First-principles data

formula, space group, case, functional, result
KAuAl2Te3Se, I41/acd, temperature: 300, r2SCAN, r2SCAN BTE lattice thermal conductivity along c at 300 K 0.33 W/m·K
orthorhombic Sn₃TeSe₂, Pnma, "temperature: 600, bands: hse06, carriers: electrons, doping: 19", phonons at Γ and the response to a field (r²SCAN+rVV10), total (electronic + ionic) dielectric constant passed to AMSET 32.0; effective polar optical phonon energy 20 meV
Ru4GaGe3, Im-3m, -, r²SCAN+rVV10, net spin moment 0.00 Bohr magnetons per atom
orthorhombic ReAlSi, Fdd2, -, r2SCAN, enthalpy of formation -0.43 eV per atom
hexagonal Ta₂CN, P6₃/mmc, spin-orbit: if heavy, "the Boltzmann equation for a metal (r²SCAN, scaled by Ziman's formula, with PBEsol's spin-orbit correction)", phonon contribution to the resistivity at 77 K from Ziman's formula with the r2SCAN functional and any spin-orbit coupling (SOC) correction 3.67 μΩ·cm
monoclinic GaAlSe₃, Cc, -, r²SCAN+rVV10, volume 24.8 Å^3/atom
trigonal ordered CuSe₀.₇₅S₀.₂₅, P3m1, -, "r²SCAN+rVV10, for the best-conducting or the mean polarisation", ħω_p of the lowest plasmon (most conductive polarisation or polarisation average) 2.27 eV
cubic Ca₂CoH₆, Fm3̄m, -, r2SCAN, ρ_calc 2.84 g/cc; energy relative to competing phases -27 meV per atom; E_coh per atom 3.12 eV per atom; N(EF) 0.11 per eV per atom
ScTi4ZnB4N, Pmmm, -, r2SCAN, enthalpy of formation -1.05 eV per atom
Si2(CN2)N2, Cmc21, -, HSE06, calculated band gap Eg 5.64 eV
Hg2Zn3Se5, C2, -, r²SCAN+rVV10, volume 24.8 Å^3/atom
Ag2InGaTe2Se2, C2, "temperature: 900, bands: hse06, carriers: holes, doping: 19", perturbation theory (r²SCAN), electronic relative permittivity εel provided to AMSET 8.9
tetragonal MgNi₄As₂, P4₂/mnm, -, r2SCAN, enthalpy of formation -0.32 eV per atom
Mg6GeO8, Fm-3m, temperature: 300, r2SCAN, "lattice contribution to the thermal conductivity at 300 K, maximized over direction (Boltzmann equation, r2SCAN functional) 14.93 W/m·K; direction-averaged phonon thermal conductivity of the isotopically pure crystal at 300 K from the Boltzmann transport equation with r2SCAN 15.37 W/m·K; four-phonon (4ph) share of scattering among the phonons responsible for heat transport at 300 K from the Peierls–Boltzmann equation in r2SCAN 3.3 %; Λ at κ_cum/κL = 0.5 (r2SCAN phonon BTE, 300 K) 53.4 nm; r2SCAN phonon thermal conductivity in the a direction at 300 K from Boltzmann transport theory 14.93 W/m·K; κph(300 K) parallel to b from the Peierls–Boltzmann equation at the r²SCAN level 14.93 W/m·K"
monoclinic Cu₃Co₂RhO₆, C2/m, "gap: HSE06, wavelength: 235, period: 100, width: 30, height: 150", "r²SCAN+U with the gap of HSE06, with independent particles", optical constant n of the film at a wavelength of 235 nm 3.23; extinction coefficient k of the film at 235 nm 1.51
hexagonal Ba₃Y₄O₉, P6₃22, -, r2SCAN, enthalpy of formation -3.44 eV per atom